Calculated properties

r²SCAN predicts that a (100) slab of MnCo2Ga8 [Cmmm] has a work function φ of 3.9 eV. GGA-PBEsol gives a (10-1) slab of Sc6Bi5Te [C2/m] a work function φ of 4.0 eV. r2SCAN+rVV10 gives a (103) slab of SrCu2As2 [I4/mmm] a work function φ of 3.8 eV. r²SCAN predicts that a (101) slab of HfVP [Pnma] has a work function φ of 3.7 eV. r²SCAN gives a (100) slab of ordered TiGe0.5Si0.5 [P2_1/m] a work function φ of 3.9 eV. r²SCAN gives a (30-31) slab of NiRh3 [P6_3/mmc] a work function φ of 4.9 eV. r²SCAN gives a (191) slab of Cu5Si2 [Cmcm] a work function φ of 4.6 eV. r²SCAN gives the (331) surface of Cu2ZrIn [Fm-3m] a work function φ of 4.4 eV. r²SCAN predicts that a (33-1) slab of Ni5Ge3 [C2/c] (non-spin-polarized) has a work function φ of 4.9 eV. r2SCAN+rVV10 gives the (010) surface of BaPd2Ga [Pnma] a work function φ of 3.3 eV. r²SCAN gives a (150) slab of naldrettite (Pd2Sb) a work function φ of 4.7 eV. r²SCAN predicts that the (120) surface of SrRuO3 [Pnma] has a work function φ of 4.2 eV. In the lab, SrRuO3 (perovskite, Pnma) shows a work function of 5.2 eV. r²SCAN gives the (0001) surface of Nb5Ge3B [P63/mcm] a work function φ of 3.6 eV. r2SCAN+rVV10 gives the (010) surface of La5As4Te [Immm] a work function φ of 3.1 eV. r²SCAN predicts that a (11-2) slab of Ag7Al3 [C2/m] has a work function φ of 4.7 eV. r²SCAN predicts that the (132) surface of Mg2TiIr3 [Cmmm] has a work function φ of 4.5 eV. r²SCAN predicts that a (110) slab of V2Cu [Immm] has a work function φ of 4.5 eV. r²SCAN predicts that a (11-20) slab of ZrTc2 [P6_3/mmc] has a work function φ of 4.2 eV. r²SCAN gives a (110) slab of Hf4CoBi2 [I4/mcm] (non-spin-polarized) a work function φ of 4.8 eV. GGA-PBEsol predicts that the (001) surface of Ir2AsO6 [C2/m] has a work function φ of 5.3 eV. r²SCAN predicts that a (20-1) slab of Zr6As2O [C2/m] has a work function φ of 3.4 eV. r²SCAN gives a (201) slab of YFe3Al2 [Cmmm] a work function φ of 4.0 eV. r²SCAN predicts that a (10-11) slab of Ti6Ga2O [P-3m1] has a work function φ of 3.9 eV. r²SCAN gives the (210) surface of Ba2YMoO6 [Fm-3m] a work function φ of 2.4 eV.